First-principles data

According to PBE, the (110) surface of ZrPtSi (F-43m) (10.8 Å film) has a nearest-neighbor distance averaged over all atoms of 2.571 angstrom, a film thickness (nucleus to nucleus) of 8.793 angstrom and a shortest interatomic distance of 2.460 angstrom.
At the PBE level, ordered Hg₀.₅Zn₀.₅Te (P3m1, #156) shows a unit-cell parameter a of 4.524 angstrom, a unit-cell parameter c of 7.471 angstrom, a calculated density of 6.534 g/cc, a nearest-neighbor distance averaged over all atoms of 2.736 angstrom and a shortest interatomic distance of 2.684 angstrom.